Computed values

formula  symmetry  case  method  result  experiment
Li2Zr2N3  R-3m  -  r2SCAN+rVV10  shear modulus 137 GPa; Young's modulus 325 GPa  -
triclinic niobium trisulfide  -  -  r2SCAN+rVV10  density 4.09 g/cm³; energy above competing phases 21 meV/atom; cohesive energy 4.95 eV/atom  density 4.143 g/cm³ (distorted ZrSe3 type)
MnFe2TiO6  Pna2_1  -  r2SCAN+U  shear modulus 46 GPa; Young's modulus 123 GPa  -
Zr3CuAu5  I4mm  (114) surface  r2SCAN meta-GGA  surface energy 1.5 J/m²  -